Relaxed structures from a DFT study of interstitial O near the interface of amorphous HfO2 on amorphous InGaZnO4

They can include metastable forms and reference structures, such as a clean host or a free molecule. Learned potentials proposed many of the starting structures, and made any amorphous part.

A periodic cell (Ga40Hf80In40O321Zn40), relaxed in HSE06:
521
Lattice="11 11 0 -11 11 0 0 0 26.3517" pbc="T T T"
O -3.075 12.086 0.05
O -4.94 8.421 0.107
O 6.061 8.424 0.112
O 7.902 12.086 0.061
In -9.285 9.326 0.244
In 1.716 9.333 0.249
O 4.362 5.743 0.427
O 4.359 16.732 0.428
O -5.809 11.101 0.485
O 5.203 11.104 0.474
Ga 0.859 4.34 0.719
O -7.569 8.29 0.662
O 3.435 8.298 0.66
Ga 0.848 15.329 0.703
In -1.424 2.132 0.917
O -0.614 5.615 0.877
In -1.386 13.087 0.932
O -0.615 16.603 0.87
Zn -5.778 13.039 1.013
Zn 5.238 13.041 1.007
O 0.187 7.982 1.129
O 0.192 18.97 1.127
O -3.32 9.797 1.503
O 7.674 9.806 1.514
Zn -4.029 7.487 1.587
Zn 6.968 7.462 1.572
O -3.815 5.421 1.683
O -3.813 16.404 1.675
In -6.158 9.571 1.811
In 4.866 9.574 1.804
In -1.296 9.52 1.896
O -10.258 10.294 1.863
O 0.748 10.3 1.872
In -9.117 12.04 1.921
In 1.898 12.047 1.9
In -1.297 20.522 1.871
O 0.753 2.841 1.988
O 1.839 5.378 1.979
O 0.734 13.822 1.965
O 1.838 16.358 1.969
Zn -3.728 11.602 2.052
Zn 7.28 11.61 2.074
Ga -1.999 5.522 2.221
In 3.634 6.619 2.185
O -7.362 13.155 2.215
O 3.646 13.177 2.196
Ga -1.999 16.502 2.215
In 3.63 17.614 2.187
O -2.233 7.448 2.331
O -2.231 18.442 2.31
O -4.402 13.409 2.391
O 6.598 13.421 2.399
Ga 0.652 6.781 2.471
Ga 0.649 17.759 2.461
O -1.762 3.684 2.636
O -1.761 14.663 2.635
O -1.746 11.872 2.691
O 9.252 11.904 2.688
O -5.653 7.751 2.773
O 5.354 7.752 2.768
O -7.793 10.443 2.825
O 3.229 10.482 2.775
Zn 2.955 3.791 2.901
Zn 2.962 14.803 2.896
Zn -4.799 15.211 2.929
Zn 6.206 15.225 2.929
O 1.994 7.84 3.107
O 1.983 18.821 3.111
O -5.136 10.834 3.396
O 5.866 10.843 3.406
O 4.505 4.912 3.466
O 4.512 15.912 3.473
O -0.531 5.941 3.637
Ga -9.361 9.614 3.571
Ga 1.697 9.641 3.558
O -0.539 16.921 3.624
Zn -6.75 11.928 3.706
Zn 4.264 11.957 3.697
In 0.1 3.86 3.792
Zn -2.832 13.434 3.845
In 0.102 14.835 3.783
O -0.735 9.279 3.947
Zn 8.166 13.468 3.857
O -0.715 20.294 3.93
O -9.784 11.61 4.101
O 1.216 11.622 4.099
O -3.345 5.979 4.55
O -3.345 16.987 4.53
In -1.897 18.595 4.515
O 1.99 4.029 4.58
In -1.89 7.583 4.561
In -0.793 11.33 4.626
In 10.192 11.372 4.604
O 1.989 15.025 4.573
In -5.217 7.167 4.734
In 5.787 7.186 4.731
Ga -4.157 10.364 4.85
Ga 6.843 10.382 4.865
O 3.682 6.87 4.965
O -3.735 8.63 4.996
O 7.276 8.646 4.988
O -4.208 14.272 5.032
O 3.676 17.843 4.962
O 6.796 14.28 5.058
O -0.796 2.669 5.207
O -0.781 13.624 5.192
O -2.81 11.641 5.253
O 8.183 11.666 5.259
O -8.946 9.433 5.427
O 2.219 9.525 5.364
O -7.251 12.697 5.395
O 3.764 12.729 5.388
In 3.623 4.871 5.537
In 3.629 15.842 5.548
Ga -3.741 4.821 5.926
Ga -3.741 15.815 5.893
Ga -8.004 8.029 6.137
Ga 3.011 8.08 6.126
In -8.983 11.631 6.084
In 2.051 11.612 6.071
Zn -5.559 13.157 6.058
Zn 5.45 13.165 6.082
O -5.371 5.62 6.319
O -5.023 11.081 6.328
O 5.985 11.097 6.347
O -5.36 16.62 6.3
O -1.132 7.488 6.521
O 0.009 10.667 6.533
O -1.091 18.495 6.459
O -0.036 21.746 6.502
O -6.266 8.486 6.739
O 4.762 8.493 6.744
Zn 0.371 19.793 6.761
Ga -0.357 14.048 6.933
Ga -0.37 3.094 6.954
Zn 0.304 8.746 6.959
Ga -3.271 11.961 7.092
Ga 7.745 11.991 7.105
O -2.697 4.904 7.443
O 1.815 7.506 7.381
O 0.066 15.761 7.421
O -2.676 15.89 7.4
O 1.807 18.427 7.381
O 3.264 4.556 7.542
O 0.029 4.8 7.494
Ga -6.134 10.157 7.478
Ga 4.884 10.159 7.492
O 0.993 1.942 7.582
O 1.008 12.914 7.588
O 3.285 15.498 7.566
Ga -1.247 17.088 7.585
Ga -1.299 6.139 7.732
Zn -5.457 6.983 7.732
Zn 5.581 6.984 7.708
O -7.875 10.732 7.7
O 3.145 10.737 7.707
O -4.526 13.24 7.7
O 6.484 13.257 7.731
O -1.797 2.186 7.785
O -1.801 13.165 7.756
Zn 1.707 5.664 8.074
O -2.539 10.589 8.075
O 8.455 10.606 8.09
Zn 1.735 16.607 8.079
In -0.606 11.406 8.422
In 10.395 11.396 8.434
O -3.83 7.294 8.713
O 7.199 7.304 8.692
O 0.571 20.522 8.835
In -3.198 14.446 8.926
In -3.165 3.478 8.961
O 0.572 9.608 9.018
O -5.252 10.413 9.041
Zn 2.006 2.286 9.147
O 5.753 10.434 9.064
Zn 2.075 13.265 9.132
Ga 4.189 4.547 9.219
O 4.531 6.448 9.234
Ga -8.658 10.014 9.241
Ga 4.206 15.548 9.246
In -3.457 9.203 9.265
In 7.559 9.21 9.283
Ga 2.387 10.031 9.255
O 4.5 17.441 9.267
O -0.764 17.648 9.332
O -0.85 6.774 9.414
Zn -5.515 12.401 9.458
Zn 5.536 12.412 9.47
O -7.088 13.705 9.533
O 3.962 13.706 9.574
O 2.427 5.392 10.05
O -7.407 8.905 9.976
O 3.649 8.922 9.969
O -4.896 15.485 9.975
O 6.105 15.493 10.014
O 2.389 16.391 10.095
Ga -0.117 19.308 10.063
O -8.903 11.488 10.258
O 2.247 11.516 10.278
O -3.839 12.957 10.284
O 7.206 12.987 10.306
O -0.905 11.926 10.385
O 10.087 11.905 10.397
In 6.336 6.587 10.53
Ga 3.193 7.138 10.481
Ga 3.124 18.14 10.533
In -4.686 6.575 10.554
Ga -0.062 8.807 10.591
O -1.999 14.941 10.623
O -1.734 20.003 10.605
O -2.028 4.05 10.703
O -1.878 9.207 10.754
Ga -1.392 16.664 10.785
O 1.316 2.796 10.924
Ga -1.371 5.799 10.851
O 1.335 13.758 10.909
O 1.482 7.802 11.087
O -4.625 8.736 11.068
O 6.467 8.773 11.093
Ga -6.162 9.852 11.105
Ga 4.909 9.853 11.083
O 1.366 18.879 11.079
O -6.056 11.671 11.265
O 5.084 11.67 11.342
In -2.656 11.693 11.374
In 8.34 11.697 11.399
Zn 0.696 11.755 11.499
Ga 1.696 4.458 11.557
Zn -10.375 11.575 11.569
In -7.673 12.877 11.559
In 3.43 12.857 11.584
Ga 1.67 15.407 11.599
O -2.838 17.421 11.607
O -2.851 6.511 11.702
Zn -4.175 14.387 11.684
Zn 6.828 14.392 11.715
O 0.04 5.277 11.949
O -6.511 6.71 11.88
O 4.56 6.722 11.853
O -0.006 16.219 11.901
O 3.432 3.944 12.162
O 0.463 9.844 12.213
O 3.413 14.909 12.199
In -1.104 3.27 12.488
In -1.102 14.208 12.516
In -2.435 19.435 12.536
In -2.915 8.603 12.558
O 0.266 20.931 12.586
O -6.939 9.395 12.733
O 4.146 9.374 12.737
Ga 4.443 5.226 12.894
Ga 1.394 8.316 12.918
O -3.432 10.626 12.927
O -3.011 13.219 12.874
O 7.937 13.181 12.923
Ga 4.427 16.2 12.905
O 8.1 10.505 13.019
Ga 1.022 19.302 12.969
O -4.837 15.516 13.147
O -0.253 1.548 13.182
O -0.233 12.427 13.161
O 6.148 15.514 13.157
O -0.372 7.533 13.297
O -8.4 12.018 13.296
O 2.664 12.016 13.316
Zn 5.484 8.225 13.422
O -0.645 18.465 13.359
O 2.116 6.618 13.498
Zn -5.775 8.126 13.461
O 1.973 17.67 13.468
O 1.129 3.855 13.623
O 1.036 14.832 13.582
Zn -3.257 5.822 13.712
Zn -3.267 16.795 13.715
O 7.194 7.63 13.812
O -4.07 7.555 13.863
O -1.232 8.497 13.938
Zn -0.571 10.45 13.898
Zn 10.215 10.713 13.945
O -1.588 4.651 13.991
O -1.642 15.605 13.988
Zn -7.801 10.316 14.149
Hf 0.187 16.707 14.129
Hf 0.339 5.642 14.184
Zn 3.359 10.348 14.169
Hf 1.403 2.061 14.494
Hf 1.4 13.055 14.463
Hf -3.662 11.959 14.562
Hf 7.404 11.998 14.638
O 4.296 5.517 14.736
O 1.907 8.841 14.699
O 4.242 16.523 14.731
O 1.787 19.824 14.766
O -5.409 13.241 15.056
O 5.637 13.278 15.094
O -2.076 10.908 15.204
Hf 3.049 7.118 15.318
O 4.726 8.241 15.294
Hf 2.926 18.111 15.3
O -6.4 8.239 15.355
O 8.923 10.899 15.404
O 0.624 11.226 15.428
Hf -5.319 15.213 15.4
Hf 5.678 15.257 15.403
O -10.38 11.3 15.514
O -3.638 5.196 15.659
O -4.954 10.825 15.742
O 6.056 10.845 15.711
O -2.627 13.367 15.693
O 8.414 13.376 15.734
O -3.665 16.207 15.682
O 2.832 13.587 15.84
O 1.609 16.612 15.83
O 0.06 2.786 15.943
O 1.703 5.617 15.87
O -0.739 6.007 15.901
O -8.157 13.596 15.856
O 0.071 13.713 15.938
O -0.829 16.997 15.908
O -7.721 10.755 16.042
O 3.324 10.748 16.062
Hf -1.805 4.278 16.19
Hf -1.847 15.242 16.191
Hf -1.079 12.107 16.475
Hf -6.495 12.238 16.529
Hf 4.507 12.273 16.536
Hf -1.028 1.155 16.584
Hf -9.72 9.724 16.726
Hf 1.297 9.726 16.722
Hf -5.176 9.012 16.758
Hf 5.845 9.047 16.772
O -3.505 8.004 16.939
O 7.509 8.045 16.937
O 2.398 7.865 17.134
O -0.228 19.246 17.137
O -0.185 8.238 17.154
O 2.348 18.826 17.159
O -5.62 15.271 17.331
O 5.403 15.297 17.341
Hf 0.554 17.388 17.439
Hf 1.764 3.346 17.489
Hf 0.614 6.399 17.468
Hf 1.735 14.336 17.475
O -0.146 15.314 17.633
O -0.112 4.338 17.662
O -0.521 10.596 17.738
O 10.474 10.598 17.816
O -5.922 7.398 17.912
O 5.077 7.406 17.876
O -2.68 4.628 17.954
O -5.156 12.467 18.039
O 5.841 12.474 18.042
O -2.713 15.596 17.96
Hf -1.967 8.722 18.128
Hf -4.26 17.097 18.142
Hf -1.971 19.748 18.149
Hf -4.258 6.104 18.162
O -1.669 12.941 18.242
O 3.466 13.286 18.248
O -1.68 1.963 18.314
O -7.534 13.274 18.266
O -8.752 10.248 18.356
O 2.23 10.27 18.351
O -5.905 9.915 18.492
O 5.097 9.921 18.51
O -3.038 10.38 18.511
O 2.072 16.13 18.546
O 2.108 5.141 18.573
O 7.945 10.398 18.559
O 1.027 1.98 18.668
O 1.033 13.006 18.71
Hf -7.467 8.494 19.018
Hf 3.546 8.505 19.018
O -2.874 7.178 19.217
Hf -5.783 14.205 19.152
Hf 5.211 14.215 19.156
O -2.885 18.173 19.203
Hf -1.169 3.75 19.304
O -0.411 6.137 19.326
Hf -1.188 14.723 19.282
O -0.42 17.137 19.311
Hf -1.311 11.382 19.594
O -5.163 5.287 19.709
O 1.669 7.765 19.683
Hf -4.687 11.243 19.723
Hf 6.311 11.255 19.748
Hf 9.679 11.392 19.655
Hf -8.443 11.834 19.686
Hf 2.552 11.848 19.689
O -5.169 16.29 19.687
O 1.668 18.768 19.714
O -1.006 9.015 19.934
O -1.024 19.994 19.97
O -4.161 13.503 20.171
O 6.828 13.502 20.177
Hf 1.375 5.764 20.385
O -6.438 12.264 20.367
O 4.549 12.278 20.368
Hf 1.362 16.756 20.366
O -2.365 4.749 20.534
O -2.362 15.745 20.523
O 4.265 7.593 20.649
O -7.994 9.921 20.615
O 3.004 9.921 20.605
O -10.465 11.165 20.618
O 0.535 11.164 20.6
O 0.414 4.034 20.731
O -6.736 7.595 20.66
O -1.286 13.153 20.705
O 0.387 15.034 20.727
O -1.278 2.175 20.754
O -6.819 14.822 20.797
O 4.165 14.829 20.793
Hf -1.747 6.648 20.922
O -2.885 11.142 20.873
O 8.104 11.168 20.921
Hf -1.754 17.65 20.911
Hf 0.796 9.125 21.026
Hf 0.794 20.117 21.042
O -5.007 9.918 21.431
O 5.989 9.92 21.434
O -8.72 12.996 21.385
O 2.266 12.998 21.393
Hf 4.666 5.718 21.591
Hf 4.663 16.721 21.593
Hf -3.49 3.553 21.746
O 0.156 7.029 21.742
Hf -3.484 14.556 21.738
O 0.147 18.02 21.743
Hf 0.39 2.228 21.875
O -3.071 7.822 21.862
Hf 0.367 13.227 21.857
O -3.071 18.822 21.868
O 2.545 5.934 21.988
O 2.536 16.923 21.973
O -4.496 5.22 22.287
Hf -6.809 9.227 22.251
Hf 4.189 9.228 22.25
Hf -6.87 13.328 22.324
Hf 4.118 13.334 22.322
O -4.497 16.222 22.278
Hf -3.092 9.774 22.367
Hf 7.906 9.773 22.39
O 2.08 8.691 22.592
O -0.918 9.548 22.559
O 2.081 19.681 22.6
O -0.925 20.557 22.575
O -6.948 11.228 22.847
O 4.041 11.229 22.842
O -2.068 16.614 22.844
O -2.058 5.625 22.852
O -4.831 13.433 22.892
O 6.154 13.435 22.89
O -5.914 7.392 23.088
O 5.084 7.393 23.082
O -2.288 2.889 23.234
O 4.144 4.283 23.212
O -2.249 13.861 23.19
O 4.142 15.288 23.212
Hf 1.533 6.973 23.448
O 0.599 11.813 23.444
Hf 1.533 17.955 23.437
O 0.608 0.815 23.458
O 0.399 3.385 23.528
O 0.409 14.383 23.515
Hf -3.757 6.735 23.562
Hf -3.759 17.733 23.564
O -2.482 11.116 23.994
O 8.514 11.115 24.018
O -3.754 8.779 24.096
O 7.238 8.779 24.106
Hf -1.313 4.417 24.333
O -7.749 13.11 24.299
O 3.253 13.113 24.298
Hf -1.307 15.408 24.307
Hf -0.596 10.404 24.36
Hf 10.401 10.415 24.376
O -7.027 9.275 24.501
O 3.974 9.276 24.495
Hf -3.641 12.978 24.544
O 0.092 6.024 24.581
O -4.872 11.326 24.595
O 6.126 11.326 24.582
Hf 7.324 13 24.571
O 0.092 17.016 24.578
O 2.953 6.357 24.694
O 2.955 17.348 24.69
O -5.112 5.862 24.891
O 0.629 8.63 24.893
Hf -6.869 11.245 24.877
Hf 4.131 11.244 24.87
O -5.117 16.864 24.889
O 0.622 19.631 24.894
Hf 1.199 2.063 25.005
Hf 1.196 13.059 24.986
Hf 3.981 4.369 25.175
O -2.505 6.38 25.241
Hf 3.979 15.365 25.173
O -2.507 17.4 25.236
Hf -6.423 7.433 25.314
Hf 4.579 7.437 25.314
O -2.82 14.655 25.478
O -2.791 3.639 25.553
Hf -3.709 10.027 25.777
Hf 7.288 10.038 25.784
O -5.476 14.107 25.773
O 5.543 14.097 25.75
Hf -0.839 18.273 25.848
O -0.194 0.799 25.927
O -0.282 3.335 25.935
Hf -0.84 7.277 25.852
O -1.693 9.243 25.865
O -0.18 11.777 25.916
O -0.3 14.317 25.922
O -1.691 20.25 25.886
O 2.237 3.702 25.998
O 2.227 14.699 25.985
O -8.615 11.377 26.127
O 2.389 11.379 26.119
Zn -4.179 4.814 26.242
Zn -4.198 15.789 26.238
